{"compound": "CuTi2O5", "space_group": "C2/c, No. 15", "method": "r2SCAN", "modulus of rigidity [GPa]": 70, "Young's modulus E [GPa]": 185}
{"compound": "TcIr3", "space_group": "P63/mmc", "system": "(20-21) surface", "method": "r2SCAN", "surface energy per unit area [J m-2]": 2.93}
{"compound": "Bi3W2SbO12", "space_group": "P1, No. 1", "method": "HSE06", "computed smallest direct band-gap energy Eg,dir [eV]": 3.06}
{"compound": "RuTeSe", "space_group": "P213", "method": "AMSET without the carriers' screening of phonons (r²SCAN's bands fitted to HSE06's, with spin-orbit coupling)", "ratio of POP to total scattering rate for holes in the pristine crystal at T = 600 K [%]": 95, "p-type power factor anisotropy at 600 K (AMSET, best-axis peak over worst-axis value at the same doping)": 1.0, "doping-optimised p-type AMSET power factor along the most favourable axis at 600 K [μW/(cm K²)]": 45.2, "hole conductivity σp from AMSET (10¹⁹ holes/cm³, 600 K) [S/cm]": 18, "hole drift mobility μ computed using AMSET at a carrier density of 10¹⁹ cm⁻³ and 600 K [cm² V⁻¹ s⁻¹]": 11}
{"compound": "InSb3S6", "space_group": "Cmc21, No. 36", "method": "HSE06+D3", "computed smallest direct band-gap energy Eg,dir [eV]": 2.02, "density [g/cm³]": 4.59, "ΔE vs. competing phases [meV per atom]": 117}
{"compound": "YVNi2Sn2", "space_group": "R3m", "method": "r2SCAN", "E_f [eV atom⁻¹]": -0.43}
{"compound": "Y4Co4Ga", "space_group": "C2/m, No. 12", "method": "r2SCAN", "density [g/cm³]": 6.21, "ΔE vs. competing phases [meV per atom]": 56, "cohesive energy Ec [eV atom⁻¹]": 4.47, "DOS at the Fermi level [per eV per atom]": 0.60}
{"compound": "CuHg3Se4", "space_group": "I-42m, No. 121", "system": "gap: HSE06, wavelength: 193, period: 100, width: 30, height: 150", "method": "PBEsol, with independent particles", "thin-film refractive index (n) at λ = 193 nm": 2.05, "extinction coefficient k of the film at 193 nm": 1.62}
{"compound": "SrZnSe2", "space_group": "Amm2, No. 38", "system": "NM calculation", "method": "r²SCAN+rVV10", "average volume per atom [Å³ per atom]": 26.3}
{"compound": "K2Zn5As4", "space_group": "Cmcm, No. 63", "method": "r2SCAN", "net magnetic moment μ [μB per atom]": 0.00}
{"compound": "Rb3LaSb2O6", "space_group": "P-3m1", "method": "r²SCAN+rVV10", "net magnetic moment μ [μB per atom]": 0.00}
{"compound": "Ni14GaSi", "space_group": "P4/mmm, No. 123", "method": "r2SCAN", "computed Eg [eV]": 0.00}
{"compound": "UOsGa3", "space_group": "Pnma, No. 62", "method": "r2SCAN", "E_f [eV atom⁻¹]": -0.30}
{"compound": "Y3Cu2Al7", "space_group": "R-3m", "system": "(11-26) surface", "method": "r2SCAN", "work function Φ [eV]": 3.78}
{"compound": "Y3Ni4Ga4", "space_group": "Immm", "method": "r2SCAN", "net magnetic moment μ [μB per atom]": 0.00}
{"compound": "ErNiGa4", "space_group": "Cmcm, No. 63", "method": "r2SCAN", "electrical resistivity due to phonon scattering at 300 K in the direction of highest conductivity (r²SCAN plus any spin-orbit coupling correction) [uOhm cm]": 15.19}